Simulation summary

Formula; Symmetry; Case; Method; Remark; Magnetic moment per atom [μB/atom]; experiment
Fe3PtNi; P4mm; -; GGA-PBEsol; -; 1.8; -
Li2VFeGa; Cmce; -; GGA-PBE; -; 0.0; -
tetragonal ordered NaMnAs₀.₅Sb₀.₅; P4mm; uniaxial [110] strain of -2.4%; GGA-PBEsol; -; 0.0; -
TaMnNiAl; F-43m; on the lattice of TaMnIrAl; r²SCAN; -; 0.2; -
rhombohedral CrTa₄C₅; R3̄m; -; GGA-PBEsol; doubtful; 0.2; -
rock salt terbium monoarsenide; -; uniaxial [110] strain of +0.5%; r²SCAN; -; 3.0; -
orthorhombic Ni₂Pt; Immm; uniaxial [100] strain of -3%; r²SCAN; -; 0.6; -
rhombohedral VTiO₃; R3c; under biaxial strain of +2% in the (101̄0) plane; GGA-PBE; -; 0.0; -
orthorhombic CoRu₃; Pmm2; -; GGA-PBEsol; -; 0.1; -
CuTlO2; R-3m; at 6 GPa; optB88-vdW; -; 0.0; -
trigonal Fe₂NaO₃; P3̄m1; uniaxial [11̄00] strain of +1.5%; r²SCAN; not the ground state; 1.5; -
orthorhombic CoRu; Cmmm; -; r²SCAN; -; 1.6; -
Ba4VRuO8; P4/mmm; -; r²SCAN; -; 0.0; -
cubic Al₂PdTi; Fm3̄m; at 4.5 gigapascals; GGA-PBE; doubtful; 0.0; -
cubic SnNiRhMn; F4̄3m; at 10 gigapascals; GGA-PBEsol; -; 1.0; SnNiRhMn (L2_1 Heusler, Fm-3m) at ambient pressure: saturation moment per atom 1.01 μB
hexagonal In₃CoY₈; P6₃mc; -; GGA-PBE; -; 0.0; -
MnFeNi2; Pmmm; -2% biaxial strain in the (001) plane; LDA (VWN); -; 0.0; -
monoclinic CoBa₂B₂O₆; C2/m; -; PBE+U; -; 0.0; -
orthorhombic VHf₃CN₃; Amm2; sheared by +1.5% between the [010] and [001] axes; LDA; -; 0.0; -
cubic Ta₂Co; Fm3̄m; same cell size and shape as CoCu₂; SCAN; -; 0.3; -
LaFe10Ga3C; Fmm2; -; GGA-PBE; -; 1.2; -
cubic ReMgSrBaO₆; F4̄3m; -; GGA-PBEsol; -; 0.1; -
orthorhombic NiHg₂F₄; Imma; -; PBE+U; -; 0.3; -
monoclinic CoMnSb₂As₂; Pm; at 4 gigapascals; GGA-PBE; -; 0.1; -